Simulation summary

formula & space group & theory & result \\
\hline
Zr3As4O20 & P-1 & r2SCAN meta-GGA & electron density of states mass 21 m_e; effective density of conduction states at 300 K 2.3e+21 per cm³; distance to the next conduction band of its spin 0.22 eV; hole mass 8.5 m_e; hole density of states mass 9.3 m_e; effective density of valence states at 300 K 7.1e+20 per cm³ \\
UAgBr6 & C2 & r2SCAN+rVV10 & electron density of states mass 8.9 m_e; effective density of conduction states at 300 K 6.6e+20 per cm³; distance to the next conduction band of its spin 0.00 eV; hole mass 9.8 m_e; hole density of states mass 14 m_e; effective density of valence states at 300 K 1.3e+21 per cm³ \\
C30H32N2O8 & P-1 & r2SCAN+rVV10 & electron density of states mass 13 m_e; effective density of conduction states at 300 K 1.2e+21 per cm³; distance to the next conduction band 0.83 eV; hole mass 8.3 m_e; hole density of states mass 9.8 m_e; effective density of valence states at 300 K 7.7e+20 per cm³ \\
SmPrK2S4 & P2/m & r2SCAN+rVV10 & electron density of states mass 1.0 m_e; effective density of conduction states at 300 K 2.5e+19 per cm³; distance to the next conduction band 0.03 eV; hole mass 0.92 m_e; hole density of states mass 1.7 m_e; effective density of valence states at 300 K 5.5e+19 per cm³ \\
Pb2K3Cl8 & P-1 & r2SCAN+rVV10 & electron density of states mass 5.5 m_e; effective density of conduction states at 300 K 3.2e+20 per cm³; distance to the next conduction band of its spin 3.42 eV; hole mass 11 m_e; hole density of states mass 6.6 m_e; effective density of valence states at 300 K 4.2e+20 per cm³ \\
CdPbK2Cl6 & P4mm & r2SCAN+rVV10 & electron density of states mass 0.86 m_e; effective density of conduction states at 300 K 2e+19 per cm³; distance to the next conduction band 1.91 eV; hole mass 0.54 m_e; hole density of states mass 0.57 m_e; effective density of valence states at 300 K 1.1e+19 per cm³ \\
BiCdIrO6 & P-31c & r2SCAN meta-GGA & electron density of states mass 5.7 m_e; effective density of conduction states at 300 K 3.5e+20 per cm³; distance to the next conduction band of its spin 0.17 eV; hole mass 1.5 m_e; hole density of states mass 2.7 m_e; effective density of valence states at 300 K 1.1e+20 per cm³ \\
C11H6Cl2FN & P-1 & r2SCAN+rVV10 & electron density of states mass 3.9 m_e; effective density of conduction states at 300 K 1.9e+20 per cm³; distance to the next conduction band 0.00 eV; hole mass 4.5 m_e; hole density of states mass 5.7 m_e; effective density of valence states at 300 K 3.4e+20 per cm³ \\
PuEr2Cs2S6 & C2/m & r2SCAN+rVV10 & electron density of states mass 15 m_e; effective density of conduction states at 300 K 1.5e+21 per cm³; distance to the next conduction band of its spin 0.18 eV; hole mass 2.2 m_e; hole density of states mass 3.2 m_e; effective density of valence states at 300 K 1.4e+20 per cm³ \\
BiLi2Fr & Pmmn & r2SCAN+rVV10 & electron density of states mass 0.13 m_e; effective density of conduction states at 300 K 1.2e+18 per cm³; distance to the next conduction band 0.91 eV; hole mass 0.40 m_e; hole density of states mass 1.3 m_e; effective density of valence states at 300 K 3.6e+19 per cm³ \\
La5Mg2Mn3O15 & P-1 & r2SCAN+U & electron density of states mass 3.3 m_e; effective density of conduction states at 300 K 1.5e+20 per cm³; distance to the next conduction band of its spin 0.25 eV; hole mass 0.81 m_e; hole density of states mass 2.5 m_e; effective density of valence states at 300 K 9.9e+19 per cm³ \\
ordered Cs0.5Rb1.5MgPb & Pm & r2SCAN meta-GGA & electron density of states mass 0.12 m_e; effective density of conduction states at 300 K 1.1e+18 per cm³; distance to the next conduction band 0.28 eV; hole mass 1.7 m_e; hole density of states mass 2.8 m_e; effective density of valence states at 300 K 1.2e+20 per cm³ \\
FePO4 & P21/c & r2SCAN+U & electron density of states mass 27 m_e; effective density of conduction states at 300 K 3.5e+21 per cm³; distance to the next conduction band of its spin 0.00 eV; hole mass 13 m_e; hole density of states mass 12 m_e; effective density of valence states at 300 K 1e+21 per cm³ \\
UNiBaS3 & Cmcm & r2SCAN meta-GGA & electron density of states mass 3.3 m_e; effective density of conduction states at 300 K 1.5e+20 per cm³; distance to the next conduction band of its spin 0.00 eV; distance to the conduction bottom of the other spin 0.23 eV; hole mass 1.8 m_e; hole density of states mass 1.6 m_e \\
InCuP2Se6 & P-31c & r2SCAN+rVV10 & electron density of states mass 0.20 m_e; effective density of conduction states at 300 K 2.3e+18 per cm³; distance to the next conduction band 0.59 eV; hole mass 2.6 m_e; hole density of states mass 7.4 m_e; effective density of valence states at 300 K 5.1e+20 per cm³ \\
C19H17NS & P-1 & r2SCAN+rVV10 & electron density of states mass 3.1 m_e; effective density of conduction states at 300 K 1.4e+20 per cm³; distance to the next conduction band 0.02 eV; hole mass 21 m_e; hole density of states mass 10 m_e; effective density of valence states at 300 K 8.5e+20 per cm³ \\
B8P4Br6 & P-1 & r2SCAN+rVV10 & electron density of states mass 4.7 m_e; effective density of conduction states at 300 K 2.5e+20 per cm³; distance to the next conduction band 0.23 eV; hole mass 1.2 m_e; hole density of states mass 1.5 m_e; effective density of valence states at 300 K 4.5e+19 per cm³ \\
YbCsBr3 & Pm-3m & r2SCAN+rVV10 & electron density of states mass 0.32 m_e; effective density of conduction states at 300 K 4.5e+18 per cm³; distance to the next conduction band 0.28 eV; hole mass 31 m_e; hole density of states mass 35 m_e; effective density of valence states at 300 K 5.1e+21 per cm³ \\
C32H30Fe2N4O2 & P-1 & r2SCAN+rVV10 & electron density of states mass 13 m_e; effective density of conduction states at 300 K 1.2e+21 per cm³; distance to the next conduction band 0.01 eV; hole density of states mass 21 m_e; effective density of valence states at 300 K 2.4e+21 per cm³; distance to the next valence band 0.00 eV \\
Tl2Cr2TiSe6 & C2/m & r2SCAN+rVV10 & electron density of states mass 2.0 m_e; effective density of conduction states at 300 K 7.2e+19 per cm³; distance to the next conduction band of its spin 0.07 eV; distance to the conduction bottom of the other spin 0.07 eV; hole mass 0.48 m_e; hole density of states mass 0.79 m_e \\
Ag2Te4O11 & P-1 & r2SCAN meta-GGA & electron density of states mass 1.1 m_e; effective density of conduction states at 300 K 2.9e+19 per cm³; distance to the next conduction band 0.74 eV; hole mass 9.3 m_e; hole density of states mass 11 m_e; effective density of valence states at 300 K 9e+20 per cm³ \\
C8H16N2O3 & P-1 & r2SCAN+rVV10 & electron density of states mass 5.9 m_e; effective density of conduction states at 300 K 3.6e+20 per cm³; distance to the next conduction band 0.21 eV; hole mass 10 m_e; hole density of states mass 12 m_e; effective density of valence states at 300 K 1.1e+21 per cm³ \\
Tl3AsS3 & R3m & r2SCAN+rVV10 & electron density of states mass 0.40 m_e; effective density of conduction states at 300 K 6.4e+18 per cm³; distance to the next conduction band 0.93 eV; hole mass 0.71 m_e; hole density of states mass 1.4 m_e; effective density of valence states at 300 K 4.1e+19 per cm³ \\
Sm2SeCl4 & C2/c & r2SCAN+rVV10 & electron density of states mass 7.7 m_e; effective density of conduction states at 300 K 5.4e+20 per cm³; distance to the next conduction band 0.00 eV; hole mass 2.1 m_e; hole density of states mass 6.2 m_e; effective density of valence states at 300 K 3.9e+20 per cm³ \\